DFT results

Task: estimate the r2SCAN+rVV10 result for the cesium cadmium arsenide CsCdAs (P4/nmm, #129).
Answer: ρ_calc 5.75 g cm⁻³, formation energy with respect to competing phases -88 meV atom⁻¹ and cohesive energy 2.29 eV per atom

Task: estimate the r2SCAN result for the (101̄2) facet of yttrium zirconium nitride YZr₂N₃ (P3̄m1, #164).
Answer: work function 1.81 eV

Q: What does HSE06+D3 give for Ba4Cu2MgScO5Te2F (P4/nmm)?
A: The net magnetic moment μ is 0.00 μ_B/atom.

Q: What does HSE06 give for Sr3Sn2Se5 (C2/m)?
A: The calculated E_gap is 2.07 eV.

Q: What does r2SCAN+rVV10 give for ZnGeS₂ (P3̄m1, #164)?
A: The net magnetic moment μ is 0.00 μ_B/atom.

Q: What does PBEsol give for ScPt₄Zn₁₁ intermetallic (P4/mmm, #123)?
A: The ρ_calc is 11.33 g cm⁻³, the formation energy with respect to competing phases is 25 meV atom⁻¹ and the density of states at the Fermi level is 0.23 per eV per atom.

Task: estimate the r2SCAN+rVV10 result for the hafnium tin oxide Hf₅Sn₇O₂₄ (P1, #1).
Answer: formation energy -2.72 eV per atom

Task: estimate the HSE06 result for the zinc beryllium sulfide ZnBeS₂ (Pca2₁, #29).
Answer: formation energy -1.07 eV per atom

Task: estimate the r2SCAN result for the (203) facet of gadolinium gallium hafnium nitride Gd₂GaHf₃N₃ (C2/m, #12).
Answer: surface energy γ 1.81 J/m2

Task: estimate the r2SCAN+rVV10 result for the (010) facet of ordered BeTe₀.₅Se₀.₅ (Pmc2₁, #26).
Answer: surface energy γ 0.56 J/m2

Q: What does PBEsol give for Sc₈C₅H₃ (P4̄m2, #115)?
A: The volume is 12.3 Å3/atom.

Task: estimate the r2SCAN result for the (010) facet of Co₃NiIr₂ intermetallic (Pm, #6).
Answer: r2SCAN molecular adsorption energy of H₂O -0.47 eV

Task: estimate the PBEsol result for the yttrium silicide Y₃Si₂ (R3̄, #148) (compare: mixture).
Answer: E_g (PBEsol) 0.00 eV

Task: estimate the HSE06 with spin-orbit coupling where it matters, averaged at 300 K, over all directions result for Be₆Mg₂Te₃Se₅ (P1, #1).
Answer: ⟨m_h*⟩ (HSE06) 0.58 m_e

Q: What does the study of adsorption in HSE06+D4 (starting from r2SCAN's structures) give for the (031) facet of NiIr₂ intermetallic (Immm, #71)?
A: The ΔE_ads of N (HSE06-D4) is -0.67 eV, the ΔE_ads of O (HSE06-D4) is 0.07 eV and the E_ads(N) − E_ads(O) (HSE06+D4) is -0.73 eV.

Task: estimate the r2SCAN result for NbCuAg intermetallic (Cmme, #67).
Answer: net magnetic moment μ 0.00 μ_B/atom